Simulation summary

r²SCAN+rVV10 with HSE06 band edges run on Al4Sb3As in P-43m, Ti on Al's site, an ordered alloy, with the pure elements as reservoirs (remark: not checked against measurements) finished: formation energy (E_F = E_g/2) = 0.84 eV, lowest-formation-energy charge state at midgap = 0.00 e
harmonic transition-state theory on rev-vdW-DF2 run on reaction SiH3CH3* → CH3* + SiH3* on Si-terminated PtSi(011) (axes b < a < c) precovered with 17.7 Pt per nm², 1.58 nm² cell (remark: this method missed its lab check on clean surfaces' barriers; an adsorbed state may be short-lived; it may split as it lands; only an estimate, as no saddle converged) finished: log10 of the rate constant of the forward reaction in s⁻¹ at 200 °C = 5.4, log10 of the rate constant of the forward reaction in s⁻¹ at 300 °C = 6.3, log10 of the rate constant of the forward reaction in s⁻¹ at 400 °C = 7.0
r²SCAN run on cubic SrF2 (strontium difluoride) in Fm-3m, no. 225, fluorite-type structure, in tension along [110], other stresses relaxed finished: E_strain at tensile strain ε = 1% = 0.4 meV/atom, E_strain at tensile strain ε = 2.5% = 2.7 meV/atom, E_strain at tensile strain ε = 5% = 10.6 meV/atom, E_strain at tensile strain ε = 7.5% = 23.1 meV/atom, E_strain at tensile strain ε = 10% = 39.6 meV/atom, E_strain at tensile strain ε = 12.5% = 59.4 meV/atom
ωB97M-V/SMD//B3LYP-D4 run on intermediate along the aqueous pathway breaking the Si–N bond of the Si3N4 model cluster Si(OH)3-NHSiH3 with H3PO4, no further explicit waters, etchant at 1 mol/L, associative path; at this point: adduct finished: Si-N WBO (bond to leaving group) = 0.42, IAO atomic charge at the Si centre = 1.86 e, leaving N atom charge (IAO) = -0.94 e